DFT results

formula	symmetry	system	theory	result
ordered AlSb0.5As0.5	P3m1	H_i	the study of a defect (r2SCAN+rVV10, against HSE06's band edges)	defect formation energy for a midgap Fermi level, minimized over the allowed atomic chemical potentials 1.68 eV
Ag2S3	Fdd2	Cl_S	the study of a defect (r2SCAN+rVV10, against HSE06's band edges)	defect formation energy for a midgap Fermi level, minimized over the allowed atomic chemical potentials -0.51 eV
Be2Nd2O5	C2/c	H_i	the study of a defect (r2SCAN, against HSE06's band edges)	defect formation energy for a midgap Fermi level, minimized over the allowed atomic chemical potentials 0.68 eV
ordered Ba0.75Sr2.25BiIBr2	C2/m	H_i	the study of a defect (r2SCAN, against HSE06's band edges, with one trapped carrier's self-interaction removed)	defect formation energy for a midgap Fermi level, minimized over the allowed atomic chemical potentials 1.04 eV
ZnKP	P63/mmc	Be_i	the study of a defect (r2SCAN, against HSE06's band edges)	defect formation energy for a midgap Fermi level, minimized over the allowed atomic chemical potentials 2.50 eV; energy to form the interstitial from its elemental reservoir at a mid-gap Fermi level 2.45 eV
Al3SbBr6	P63	Be_Al	the study of a defect (r2SCAN+rVV10, against HSE06's band edges, with one trapped carrier's self-interaction removed)	defect formation energy for a midgap Fermi level, minimized over the allowed atomic chemical potentials 0.99 eV
TlNdS2	R-3m	P on S's site	the study of a defect (r2SCAN+rVV10, against HSE06's band edges)	defect formation energy for a midgap Fermi level, minimized over the allowed atomic chemical potentials 0.74 eV
potassium plumbite	P-1	F_O	the study of a defect (r2SCAN, against HSE06's band edges, with one trapped carrier's self-interaction removed)	defect formation energy for a midgap Fermi level, minimized over the allowed atomic chemical potentials 0.68 eV
ordered MoSe0.5S1.5	Pnma	H_i	the study of a defect (r2SCAN+rVV10, against HSE06's band edges)	defect formation energy for a midgap Fermi level, minimized over the allowed atomic chemical potentials 1.95 eV
AgCuZnSiTe4	I-4	interstitial H	the study of a defect (r2SCAN, against HSE06's band edges)	defect formation energy for a midgap Fermi level, minimized over the allowed atomic chemical potentials 1.61 eV
LiCuGaAlS4	I-4	P on S's site	the study of a defect (r2SCAN+rVV10, against HSE06's band edges)	defect formation energy for a midgap Fermi level, minimized over the allowed atomic chemical potentials 1.11 eV; E_peak of the acceptor emission 1.87 eV; classical energy barrier to non-radiative capture at the defect 3.15 eV
AlIrNbLi	F-43m	H_i	the study of a defect (r2SCAN+rVV10, against HSE06's band edges)	defect formation energy for a midgap Fermi level, minimized over the allowed atomic chemical potentials 1.37 eV